DFT results

Crystal & Case & Theory & Remark & Energy of the unreacted molecule adjacent to the bond vs. the isolated molecule and guest-free glass [eV] \\
\hline
organosilicate glass (SiCOH) with two methyl groups to three Si (modelled as Si27C18O45H54) & reaction Si-O + H2O → Si-OH + H-O of one molecule with one Si-O bond, at one 1.61 Å bond picked as typical, with the attacked Si bonded to 4 O, and the leaving O to 2 Si at an angle of 145° to the bond & rev-vdW-DF2 on r²SCAN+rVV10 geometries & not checked against measurements; the glass is a bond-switching model & -0.44 \\
amorphous Hf$_{2}$Si$_{2}$O$_{5}$N$_{2}$ network & reaction Hf-O + HF → Hf-F + H-O of one molecule with one Hf-O bond, at one 1.89 Å bond picked as typical, with the attacked Hf bonded to 3 O and 2 N, and the leaving O to 1 Si and 1 Hf at an angle of 157° to the bond & rev-vdW-DF2 on r²SCAN+rVV10 geometries & not checked against measurements; a learned potential made the glass; the search is unsure in glasses with a metal & -0.50 \\
amorphous Al$_{2}$SiO$_{5}$ network & reaction Si-O + NH3 → Si-NH2 + H-O of one molecule with one Si-O bond, for one 1.61 Å bond taken as typical, with O (linking 1 Si and 1 Al at 150°) displaced from the attacked Si (4-fold coordinated by O) & rev-vdW-DF2 on r²SCAN+rVV10 geometries & not checked against measurements; a learned potential made the glass; other bonds change too; the search is unsure in glasses with a metal & 1.54 \\
amorphous Si$_{36}$O$_{75}$H$_{6}$ cell representing SiO$_{2}$ with one OH per six silicon atoms & reaction Si-O + H2O → Si-OH + H-O of one molecule with one Si-O bond, for one 1.64 Å Si–O bond chosen for its low-energy transition state, attacked Si coordinated by 4 O, leaving O by 2 Si, Si–O–Si angle 120° & PBE0-D3(BJ) on r²SCAN+rVV10 geometries & not checked against measurements; the glass is a bond-switching model & -0.48 \\
hydrogenated amorphous silicon nitride (a-SiN:H, 20 at.% H, Si$_{44}$N$_{62}$H$_{26}$ supercell) & reaction Si-H + HBr → Si-Br + H2 of one molecule with one Si-H bond, for a single site chosen for its low-energy product, bond length 1.48 Å, the Si under attack bound to 1 H and 3 N and the departing H to 1 Si & r²SCAN+rVV10 & not checked against measurements; the glass is a bond-switching model & -0.72 \\
fluorosilicate glass (SiOF) with 7% F (modelled as Si36F8O68) & reaction Si-F + HBr → Si-Br + HF of one molecule with one Si-F bond, at one 1.58 Å bond picked for a low product, with the attacked Si bonded to 1 F and 3 O, and the leaving F to 1 Si & r²SCAN+rVV10 & not checked against measurements; the glass is a bond-switching model & -0.41 \\
amorphous TiSi2O6 & reaction Ti-O + H2O → Ti-OH + H-O of one molecule with one Ti-O bond, at one 1.8 Å bond picked as typical, with the attacked Ti bonded to 5 O, and the leaving O to 1 Si and 1 Ti at an angle of 123° to the bond & r²SCAN+rVV10 & not checked against measurements; a learned potential made the glass; other bonds change too; the search is unsure in glasses with a metal & -0.72 \\
borophosphosilicate glass with a 3:2:14 molar ratio of boron to phosphorus to silicon (model composition Si$_{28}$B$_{6}$P$_{4}$O$_{75}$) & reaction B-O + HCl → B-Cl + H-O of one molecule with one B-O bond, single site picked for low TS energy, d(B–O) = 1.37 Å, attacked B coordination 3 O, leaving O coordination 1 B + 1 Si, ∠B–O–Si = 118° & PBE0-D3(BJ) on r²SCAN+rVV10 geometries & not checked against measurements; the glass is a bond-switching model & -0.55 \\